DFT results

We ran r2SCAN on Y3NiGa2 (space group Pnma) and found that its electrons per atom (filled shells, Y 4d) is 2.0, its band centre from the Fermi level (filled shells, Y 4d) is -1.72 eV, its electrons per atom (filled shells, Ni 3d) is 8.8, its band centre from the Fermi level (filled shells, Ni 3d) is -1.95 eV, its electrons per atom (filled shells, Ga 4s) is 1.2 and its band centre from the Fermi level (filled shells, Ga 4s) is -6.31 eV.

When Ca₇Ni₄Sn₁₃ (space group P4/m, #83) is calculated with r2SCAN, the mean Bader basin volume (Ca) is 14.8 Å³, the mean Bader basin volume (Ni) is 17.5 Å³ and the mean Bader basin volume (Sn) is 31.0 Å³.

When NiPtSbO₆ (space group P4₂nm, #102) is calculated with r²SCAN+U, the states at Fermi level with spin-orbit coupling is 0.22 per eV per atom.

When α-molybdenum dichloride is calculated with r²SCAN+U+rVV10, the energy above hull is 323 meV/atom and the density is 3.75 g/cm³. Experiment gives it a density of 3.714 g/cm³ (given as specific gravity).

We ran r2SCAN on Ti2V2C3 (space group C2/m) and found that its unscreened plasma energy of free electrons is 3.42 eV, its least unscreened plasma energy over polarisations is 2.68 eV, its lowest plasmon is 12.53 eV, its sunlight absorbed by an opaque piece is 47 %, its daylight through a 10 nm film is 27 % and its width of hyperbolic range is 0.00 eV.

When MnPd₇As₂ (space group I4/mmm, #139) is calculated with r2SCAN, the field gradient Vzz (Mn) is -0.22 ×10²¹ V/m², the field gradient's asymmetry (Mn) is 0.00, the quadrupole coupling size (Mn) is 1.74 MHz, the highest NQR line (Mn) is 0.521 MHz, the field gradient Vzz (As) is -1.47 ×10²¹ V/m² and the field gradient's asymmetry (As) is 0.00.

We ran r²SCAN+rVV10 on Rb₂AgBaCl₅ (space group Cmc2₁, #36) and found that its energy above hull is 46 meV/atom, its cohesive energy is 3.65 eV/atom and its density is 3.58 g/cm³.

When Ba2ScTeO6 (space group Fm-3m) is calculated with r2SCAN, the absorption of a small sphere in water (400 to 700 nm) is 0.52 μm²/μm³ and the absorption of a small sphere in water (700 to 1350 nm) is 3.6 μm²/μm³.

When BaMnS₂ (space group P4/nmm, #129) is calculated with r²SCAN+rVV10, the magnetic moment is 0.0 μB/atom.

When Fe₂Pd₉Cu (space group P4/mmm, #123) is calculated with r2SCAN, the magnetisation is 0.66 T and the spin polarisation at Fermi level is -52 %.

We ran HSE06 on Cs2PdICl3 (space group Amm2) and found that its theoretical least direct gap is 2.51 eV, its theoretical band gap with spin-orbit coupling is 2.37 eV and its theoretical least direct gap with spin-orbit coupling is 2.39 eV.

When C2H5ClZn (space group Pbca) is calculated with r²SCAN+rVV10 shifted to the HSE06 gap, the refractive index at long wavelengths is 1.76, the electronic permittivity is 3.10, the refractive index at 589 nm is 1.79, the birefringence at long wavelengths is 0.111, the birefringence at 589 nm is 0.128 and the Abbe number is 33.

When Cr₂BrCl₃ (space group Pm, #6) is calculated with HSE06, the sizes of the largest moments within atomic spheres (Cr) is 3.46 μB.

We ran r2SCAN on TiNiSi-type MnNiGe (remark: metallic, and in good metals electrons carry most of the heat) and found that its bulk over shear modulus is 2.26, its longitudinal sound speed is 4.92 km/s, its transverse sound speed is 2.59 km/s, its mean sound speed is 2.90 km/s, its Debye temperature is 366 K and its minimum lattice thermal conductivity is 1.0 W/(m K).

We ran r²SCAN+rVV10 on NaBaSeF (space group P4/nmm, #129) and found that its field gradient Vzz (Na) is -0.61 ×10²¹ V/m², its field gradient's asymmetry (Na) is 0.00, its quadrupole coupling size (Na) is 1.54 MHz, its highest NQR line (Na) is 0.768 MHz, its field gradient Vzz (Ba) is 6.97 ×10²¹ V/m² and its field gradient's asymmetry (Ba) is 0.00.

When Mg₃Ir₃Ga₂ (space group Immm, #71) is calculated with r2SCAN, the field gradient Vzz (Ga) is -5.78 ×10²¹ V/m², the field gradient's asymmetry (Ga) is 0.19, the quadrupole coupling size (Ga) is 23.9 MHz and the highest NQR line (Ga) is 12.0 MHz.

When Ca₂HgAsP (space group Cmc2₁, #36) is calculated with r²SCAN shifted to the HSE06 gap, the refractive index at long wavelengths is 3.20, the electronic permittivity is 10.3, the refractive index at 589 nm is 3.77, the birefringence at long wavelengths is 0.201, the birefringence at 589 nm is 0.140 and the onset of direct absorption at 1 per μm is 1.36 eV.

We ran r²SCAN shifted to the HSE06 gap on CaCuF₄ (space group Pnc2, #30) and found that its refractive index at long wavelengths is 1.50, its electronic permittivity is 2.25, its refractive index at 589 nm is 1.51, its birefringence at long wavelengths is 0.021, its birefringence at 589 nm is 0.020 and its Abbe number is 52.

When Tl₂Cu₂MnBr₆ (space group C2/m, #12) is calculated with r²SCAN+U+rVV10, the electron density of states mass is 0.56 m_e, the effective density of conduction states at 300 K is 1.1e+19 per cm³, the distance to the next conduction band of its spin is 0.33 eV, the hole mass is 2.2 m_e, the hole density of states mass is 3.0 m_e and the effective density of valence states at 300 K is 1.3e+20 per cm³.

We ran r2SCAN on GdIr4B4 (space group P42/n) (remark: metallic, and in good metals electrons carry most of the heat) and found that its bulk over shear modulus is 3.38, its longitudinal sound speed is 4.98 km/s, its transverse sound speed is 2.29 km/s, its mean sound speed is 2.58 km/s, its Debye temperature is 329 K and its minimum lattice thermal conductivity is 0.97 W/(m K).

We ran r2SCAN on Ca₂Y₂Au₃ (space group R-3m, #166) and found that its permittivity at 633 nm (ε1) is -9.6 and its permittivity at 633 nm (ε2) is 7.5.

We ran r2SCAN on Au₈Sb (space group I4/mmm, #139) (remark: metallic, and in good metals electrons carry most of the heat) and found that its bulk over shear modulus is 13.3, its longitudinal sound speed is 2.95 km/s, its transverse sound speed is 0.77 km/s, its mean sound speed is 0.88 km/s, its Debye temperature is 99 K and its minimum lattice thermal conductivity is 0.36 W/(m K).

When Ca4C3S (space group R3m) is calculated with r²SCAN+rVV10, the electrons per atom (filled shells, C 2p) is 3.5, the electrons per atom (filled shells, S 3p) is 5.4 and the band centre from the Fermi level (filled shells, S 3p) is -4.32 eV.

We ran r²SCAN+rVV10 on BiAsSe₃ (space group P2₁/m, #11) and found that its electrons per atom (filled shells, Bi 6s) is 2.0, its band centre from the valence band top (filled shells, Bi 6s) is -10.37 eV, its electrons per atom (filled shells, Bi 6p) is 2.3, its electrons per atom (filled shells, As 4s) is 1.9, its band centre from the valence band top (filled shells, As 4s) is -10.53 eV and its electrons per atom (filled shells, As 4p) is 2.7.